Calculated properties

When Zn8Ti12N9 (P-1) is calculated with DFT-r2SCAN, the net magnetization is 0.00 Bohr magnetons per atom.
We ran DFT-r2SCAN on Mg8Ag7Bi (P4/mmm, #123) and found that its net magnetization is 0.00 Bohr magnetons per atom.
When Mg2Pt2Sc2O9 (P-3c1, #165) is calculated with DFT-HSE06, the net magnetization is 0.00 Bohr magnetons per atom.
When RbCu2Al3O6 (R-3m, #166) is calculated with DFT-r2SCAN, the net magnetization is 0.00 Bohr magnetons per atom.
We ran DFT-r2SCAN on RbIO3 (R3m, #160) and found that its net magnetization is 0.00 Bohr magnetons per atom.
When CsYO2 (P63/mmc) is calculated with DFT-HSE06, the net magnetization is 0.00 Bohr magnetons per atom.
We ran DFT-r2SCAN on Gd2LuTiO5N (Cmc2_1, #36) (remark: the magnetic order is undecided) and found that its net magnetization is 0.00 Bohr magnetons per atom.
We ran r2SCAN+rVV10 on Na2Sn3O7 (P-1, #2) and found that its net magnetization is 0.00 Bohr magnetons per atom.
We ran DFT-r2SCAN on Ni10Pd6B (Im-3m, #229) and found that its net magnetization is 0.46 Bohr magnetons per atom.
We ran DFT-r2SCAN on LiMgOF (P-6m2, #187) and found that its net magnetization is 0.00 Bohr magnetons per atom.
When Ca2FeAlO5 (P2_1/m, #11) is calculated with r2SCAN+U, the net magnetization is 0.00 Bohr magnetons per atom.
When Pd2AlGe (P2_1, #4) is calculated with DFT-r2SCAN, the net magnetization is 0.00 Bohr magnetons per atom.
When LaThNiCuSi2 (P3m1, #156) is calculated with DFT-r2SCAN, the net magnetization is 0.00 Bohr magnetons per atom.
When K2CeY2Zr2O10 (I4/mmm) is calculated with DFT-r2SCAN, the net magnetization is 0.00 Bohr magnetons per atom.
We ran r2SCAN+rVV10 on ZnIn2SnP4 (I-42m, #121) and found that its net magnetization is 0.00 Bohr magnetons per atom.
We ran DFT-r2SCAN on PbCu2O2 (C2/c) and found that its net magnetization is 0.00 Bohr magnetons per atom.
We ran r2SCAN+rVV10 on HfNb3Se2 (P2_1/m, #11) and found that its net magnetization is 0.00 Bohr magnetons per atom.
When NdErB2N4 (R32, #155) is calculated with DFT-r2SCAN (remark: 4f moments left out), the net magnetization is 0.00 Bohr magnetons per atom.
We ran r2SCAN+rVV10 on RbSc7Ta2B16O2 (P2/m, #10) and found that its net magnetization is 0.00 Bohr magnetons per atom.
When Ba4Ir3O10 (Cmce, #64) is calculated with DFT-r2SCAN (remark: the magnetic order is undecided), the net magnetization is 0.06 Bohr magnetons per atom.
When Ga15RuON15 (Cm, #8) is calculated with DFT-r2SCAN, the net magnetization is 0.00 Bohr magnetons per atom.
When ThIr2As (Cmcm, #63) is calculated with DFT-r2SCAN, the net magnetization is 0.00 Bohr magnetons per atom.
When RhZr7Sn15WO48 (P1, #1) is calculated with DFT-r2SCAN, the net magnetization is 0.04 Bohr magnetons per atom.
We ran DFT-r2SCAN on LuSbO3 (Pnma, #62) and found that its net magnetization is 0.00 Bohr magnetons per atom.
When YCu3O6 (C2/m, #12) is calculated with r2SCAN+U+rVV10, the net magnetization is 0.00 Bohr magnetons per atom.
When K3Ti8O8N4 (P-3m1, #164) is calculated with DFT-r2SCAN, the net magnetization is 0.00 Bohr magnetons per atom.
When Na3Be2ZnP3 (P-62m) is calculated with DFT-r2SCAN, the net magnetization is 0.00 Bohr magnetons per atom.
We ran DFT-r2SCAN on Y4O5Se (P-3m1, #164) and found that its net magnetization is 0.00 Bohr magnetons per atom.
When Sr3P4O13 (P-1, #2) is calculated with DFT-r2SCAN, the net magnetization is 0.00 Bohr magnetons per atom.
We ran DFT-r2SCAN on YRu2Si2 (I4/mmm, #139) and found that its net magnetization is 0.00 Bohr magnetons per atom.
When NiMn2O4 (P4_122, #91) is calculated with r2SCAN+U, the net magnetization is 0.86 Bohr magnetons per atom. Measurements on NiMn2O4 (phase not stated) find a saturation moment per atom of 0.25 μB (4.2 K, cation distribution parameter y = 0.93).
When Be2Al2O5 (C222_1, #20) is calculated with DFT-HSE06, the net magnetization is 0.00 Bohr magnetons per atom.